DFT results

Task: estimate the HSE06 result for the Re adatom defect in free-standing monolayer WS2 (2H phase) (remark: the same atoms are lower as another defect; a hybrid suits the metal reservoir poorly; not checked against measurements).
Answer: neutral defect formation energy (hcp rhenium reference) 6.63 eV

Task: estimate the HSE06 result for substitutional Al–S vacancy complex, with Al at the Mo site, in freestanding monolayer 2H-MoS2 (remark: a lower bound, as the guest's own compounds aren't counted; not checked against measurements).
Answer: E^f(q = 0) at the Mo-rich limit, Al chemical potential set by bulk fcc Al 3.43 eV and E^f(q = 0) at the S-rich limit, Al chemical potential set by bulk fcc Al 1.97 eV

Q: What does r2SCAN+rVV10 give for Co atom adsorbed on the surface of a freestanding 1T-HfS2 monolayer (remark: depends on the cell's size; not checked against measurements)?
A: The neutral defect formation energy (hcp cobalt reference) is 1.33 eV.

Task: estimate the r2SCAN+rVV10 result for Pt-substitutional Nb in freestanding ML 1T-PtS2 (remark: not checked against measurements).
Answer: formation energy when neutral (from bcc Nb and fcc Pt) -1.24 eV

Task: estimate the HSE06 result for Cl on Se's site beside a vacancy of Se across the layer in free-standing monolayer 2H-MoSe2 (remark: not checked against measurements).
Answer: neutral defect formation energy referenced to Cl2 gas and solid Se 3.15 eV

Q: What does r2SCAN+rVV10 give for a single Ta-for-W substitution in a freestanding 2H-WSe2 monolayer strained in plane to εxx = εyy = −2% (remark: depends on the cell's size; a lower bound, as the guest's own compounds aren't counted; not checked against measurements)?
A: The defect formation energy in the neutral charge state, W-rich limit, bulk bcc Ta as the Ta reservoir is -0.62 eV and the defect formation energy in the neutral charge state, Se-rich limit, bulk bcc Ta as the Ta reservoir is -2.20 eV.

Q: What does HSE06 give for CH_Se in free-standing monolayer 1T-ZrSe2 (remark: depends on the cell's size; a lower bound, as the guest's own compounds aren't counted; not checked against measurements)?
A: The formation energy of the neutral defect under Zr-rich conditions, with C from graphite and H from H2 gas is 0.95 eV and the formation energy of the neutral defect under Se-rich conditions, with C from graphite and H from H2 gas is 3.30 eV.

Task: estimate the r2SCAN+rVV10 result for K atom adsorbed on the surface of a freestanding 1T-HfSe2 monolayer (remark: depends on the cell's size; not checked against measurements).
Answer: formation enthalpy of the neutral defect with respect to bcc K -1.83 eV

Q: What does rev-vdW-DF2 give for Zn on Sn's site beside a vacancy of S in free-standing monolayer 1T-SnS2 (remark: not checked against measurements)?
A: The formation energy when neutral (from hcp Zn, α-Sn and α-S) is 1.23 eV.

Task: estimate the r2SCAN+rVV10 result for H adatom on a freestanding BiOCl monolayer (remark: the same atoms are lower as another defect; not checked against measurements).
Answer: ΔHf(q = 0) vs H2 gas 2.20 eV

Task: estimate the r2SCAN+rVV10 result for Te on the Se sublattice in 2D Janus MoSSe (2H, free-standing monolayer) (remark: not checked against measurements).
Answer: q = 0 formation energy w.r.t. solid Te and solid Se 0.85 eV

Task: estimate the r2SCAN+rVV10 result for Si on Ge's site in free-standing monolayer GeS (puckered) (remark: a lower bound, as the guest's own compounds aren't counted; not checked against measurements).
Answer: ΔEf, neutral charge state, Ge-rich, Si supplied by diamond-cubic Si 0.30 eV and ΔEf, neutral charge state, S-rich, Si supplied by diamond-cubic Si -0.02 eV

Q: What does r2SCAN+rVV10 give for Cl on N's site beside Cl on N's site in free-standing monolayer h-BN (remark: not checked against measurements)?
A: The formation energy when neutral (from Cl2 gas and N2 gas) is 7.70 eV.